Compound, System, Theory, Remark, "min. nonbonded d(C···H), C in adsorbate, H in surface [Å]", Largest adsorption-induced change in C-O bond length [Å]
CO adsorbed on amorphous Si3N4 with 4.3 F and 4.3 NH per nm², "coverage 0.86 per nm², intact", r2SCAN+rVV10, "one small patch, and a learned potential made the glass; the surface is metastable, as it has a lower form; at best metastable, as a reacted form is lower in r2SCAN+rVV10", 2.54, -0.001